Calculated properties

[r2SCAN+rVV10] HgSSc3 (Pnma), (203) surface: electron work function = 3.5 eV
[r²SCAN] auricupride (AuCu3), (110) surface: electron work function = 4.6 eV
[r2SCAN+rVV10] CGaY3 (Pm-3m), (110) surface: electron work function = 2.4 eV
[r²SCAN] Hf3Sn2 (P4/mbm), (111) surface: electron work function = 4.2 eV
[r2SCAN+rVV10] Cu2GaTe3 (Imm2), (010) surface: electron work function = 5.2 eV
[r²SCAN] Ni2Si2Tb (I4/mmm), (112) surface, no spin: electron work function = 4.3 eV
[r2SCAN+rVV10] PtSi2Sr (Cmcm), (150) surface: electron work function = 3.8 eV
[PBEsol] low-temperature Ir2LaSi2, (105) surface: electron work function = 3.6 eV
[r²SCAN] Au13Pd3 (C2/m), (11-5) surface: electron work function = 5.2 eV
[r²SCAN] SrPt3Cu2 (P6/mmm), (21-31) surface: electron work function = 4.2 eV
[r²SCAN] Fe5Pt6Ge (Immm), (100) surface: electron work function = 4.8 eV
[r2SCAN+rVV10] Al3Pd3Y2Zr (Amm2), (010) surface: electron work function = 3.2 eV
[r²SCAN] Fe19O48Si12 (P-1), (1-10) surface: electron work function = 5.6 eV
[r²SCAN] B3Mo3Ni (Cmcm), (001) surface, no spin: electron work function = 4.7 eV
[r²SCAN] Co12Mn5Y2 (R-3m), (10-11) surface: electron work function = 3.7 eV
[r²SCAN] AlTiZr (P63/mmc), (10-12) surface: electron work function = 3.9 eV
[r²SCAN] Ca6PtAg5 (Cmmm), (132) surface: electron work function = 2.9 eV
[r²SCAN] Ta2Ni7 (C2/m), (40-3) surface, no spin: electron work function = 4.6 eV
[r²SCAN] Ta6Zn7 (R-3m), (01-12) surface: electron work function = 4.3 eV
[r²SCAN] HfOZr2 (C2/c), (021) surface: electron work function = 3.8 eV
[r²SCAN] Hf4C3 (C2/c), (24-1) surface: electron work function = 3.5 eV
[r²SCAN] CaP2Rh2 (I4/mmm), (001) surface: electron work function = 2.5 eV
[r²SCAN] Bi2Th (Pnma), (210) surface: electron work function = 4.0 eV
[r²SCAN] CaPd4Sn2 (P42/mnm), (201) surface: electron work function = 4.0 eV